{"compound": "LaY5Sb6", "space_group": "C2/m", "system": "(10-1) surface, ending in LaY5Sb6 over LaY5Sb6", "method": "r2SCAN+rVV10", "isotropic part of the surface stress tensor (positive for tension) [N/m]": 1.1}
{"compound": "Li3AlF6", "space_group": "Pna21", "system": "O on F's site, site 4a at 0.01 0.41 0.66", "method": "r2SCAN with HSE06 band edges", "number of unpaired electrons (q = +1)": 2, "number of unpaired electrons (q = 0)": 1, "number of unpaired electrons (q = -1)": 0.00}